First-principles data

Compound, Space group, System, Theory, Remark, Result
Sn₂ZrTiO₆, I4mm, -, GGA-PBE, doubtful: it includes the strain energy of another functional's geometry, E_form -2.30 eV per atom
MoSTe, -, "sheet, -2% uniaxial strain along a shortest lattice vector", r²SCAN, doubtful, effective mass of electrons 0.68 mₑ
Fe₆CoPt, P4/mmm, biaxially strained by -0.5% in the (001) plane, GGA-PBEsol, -, unit-cell parameter a 4.022 Å; lattice parameter c 5.804 Å; density ρ 10.42 g cm⁻³; mean nearest-neighbor separation 2.457 Å; shortest Co–neighbor distance in the first coordination shell 2.434 Å; largest Co–ligand distance in the first coordination shell 2.434 Å
trigonal Te, P3₁21, "(101̄0) in-plane biaxial strain of +1.5%, no out-of-plane cell relaxation", PET-OMAD-S (machine-learned potential), -, strain energy per atom 4.395 meV per atom; avg. in-plane stress (+ = tension) 1.306 GPa
NbRuCo, Imma, biaxially strained by -2% in the (100) plane, GGA-PBEsol, -, largest Co–ligand distance in the first coordination shell 2.439 Å; relative change in the (100) interplanar spacing 1.841 %
GeSi₂N₄, Pm, biaxially strained by +0.75% in the (100) plane, MACE-MPA-0 (machine-learned potential), -, mean atomic volume 11.3 Å3/atom
Pt4SiGe3, Pm, -, PET-OMat-S (machine-learned potential), -, compression modulus 149 GPa
SnSi₂O₆, C2, under 6 GPa pressure, GGA-PBE, -, largest Si–ligand distance in the first coordination shell 1.644 Å; relative change in volume ΔV/V0 -14.21 %
TiTaNbO₆, C2/m, -, SevenNet-0 (machine-learned potential), -, softest optical mode frequency at q = 0 (negative if unstable) 33.27 cm-1
NbSn2O6, P-3m1, -, PBE+U, -, mean density of states in a window of roughly ±0.2 eV centred on EF 0.332 states/eV per atom
Li₃Ni₃MnO₈, C2/m, -, r²SCAN, -, net magnetization 0.40 μB per atom
AuHgPbP₂, Cm, -2.4% uniaxial strain parallel to [001], GGA-PBEsol, -, mean density of states in a window of roughly ±0.2 eV centred on EF 0.385 states/eV per atom; strain energy per atom -0.566 meV per atom; uniaxial normal stress (compression negative) 0.277 GPa